Simulation summary

Q: What does GGA-PBEsol give for NbC2 [P6/mmm]?
A: The density ρ is 7.369 g/cm3, the average nearest-neighbor distance is 2.000 Å, the lattice parameter a is 3.134 Å, the c-axis lattice parameter is 3.097 Å and the average C-site bond length (3 nearest neighbors) is 1.810 Å.

Task: estimate the GGA-PBEsol result for ordered Cd₀.₅Zn₀.₅S₀.₂₅Te₀.₇₅ [Cm, monoclinic].
Answer: density ρ 5.662 g/cm3, average nearest-neighbor distance 2.543 Å, lattice parameter a 14.36 Å, lattice constant b 4.281 Å, c-axis lattice parameter 7.470 Å and interaxial angle β in the conventional cell 100.2 deg

Q: What does GGA-PBEsol give for Ga₄N₃P [P3m1, trigonal]?
A: The density ρ is 5.504 g/cm3, the average nearest-neighbor distance is 1.994 Å, the lattice parameter a is 3.327 Å, the c-axis lattice parameter is 11.08 Å and the average Ga-site bond length (first coordination sphere) is 1.994 Å.

Q: What does r²SCAN give for Ca₂NbSnO₆ [I4/m, tetragonal]?
A: The density ρ is 5.061 g/cm3, the average nearest-neighbor distance is 2.112 Å, the lattice parameter a is 5.609 Å, the c-axis lattice parameter is 8.087 Å and the average Ca-site bond length (12 nearest neighbors) is 2.845 Å.

Task: estimate the GGA-PBEsol result for diplatinum silicide [P6₃/mmc, hexagonal].
Answer: density ρ 15.87 g/cm3, average nearest-neighbor distance 2.500 Å, lattice parameter a 4.068 Å, c-axis lattice parameter 6.106 Å and average Pt-site bond length (first coordination sphere) 2.787 Å
In experiments on Pt2Si (α, ZrH2 type, I4/mmm), the density is 15.196 g/cm³ (at 34 at.% Si, X-ray density).

Task: estimate the r²SCAN result for BaPbSn₂O₆ [Cm, monoclinic].
Answer: density ρ 8.087 g/cm3, average nearest-neighbor distance 2.166 Å, lattice parameter a 5.839 Å, lattice constant b 5.806 Å, c-axis lattice parameter 8.213 Å and interaxial angle β in the conventional cell 90.00 deg

Q: What does GGA-PBEsol give for GeAl₂O₄ [Fd-3m, cubic]?
A: The density ρ is 4.242 g/cm3, the average nearest-neighbor distance is 1.974 Å, the lattice parameter a is 8.420 Å and the average Ge-site bond length (4 nearest neighbors) is 2.115 Å.

Task: estimate the GGA-PBEsol result for Ni₃FeSi₄ [R3, rhombohedral].
Answer: density ρ 6.545 g/cm3, average nearest-neighbor distance 2.322 Å, lattice parameter a 6.276 Å, c-axis lattice parameter 7.683 Å and average Ni-site bond length (13 nearest neighbors) 2.540 Å